First-principles data

| compound | symmetry | method | a [Å] | unit-cell parameter c [Å] | crystal density [g/cc] | mean nearest-neighbor separation [Å] |
|---|---|---|---|---|---|---|
| Au3AgIn2 | P3m1 | GGA-PBEsol | 3.193 | 12.92 | 13.52 | 2.824 |